First-principles data

cubic LiCl(100) on a tetragonal K2PdCl4(201) substrate, coincidence cell 2 by r2SCAN+rVV10 with HSE06 band edges => valence-band edge of LiCl above that of K2PdCl4 -0.685 eV, conduction-band edge of LiCl above that of K2PdCl4 4.16 eV
Im-3m Mo(110) on Pm-3m SrTiO3(110) by r2SCAN+rVV10 => shortest interatomic distance across the interface 2.03 angstrom, interfacial dipole energy 0.664 eV
Fm-3m HfN(100) on P63mc BeO(11-20) by r2SCAN+rVV10 with HSE06 band edges (remark: this method failed a lab check: a barrier's change between two metals on one substrate) => Schottky barrier Φ_n 4.19 eV, Schottky barrier Φ_p 5.40 eV
cubic CaO(100)/B1 HoN(100) by r2SCAN+rVV10 => work of interfacial separation 2.27 J m-2, shortest interatomic distance across the interface 2.39 angstrom, interfacial dipole energy -1.34 eV